Simulation summary

According to TASK, a Si vacancy near the interface of SiO2 on the (0001) and (000-1) faces of 4H-SiC (1.3 Å into the 4H-SiC from interface 2, the C face, (000-1), of 4H-SiC against SiO2, at a site bonded to 4 C) (remark: one site in one model; a metastable level in HSE06; the defect moves or rebonds away from this site; the same calculation in HSE06 missed its lab check) has an E(+1/0) − EV in terms of the 4H-SiC valence band edge of 2.38 eV and an E(0/-1) − EV in terms of the 4H-SiC valence band edge of 2.26 eV.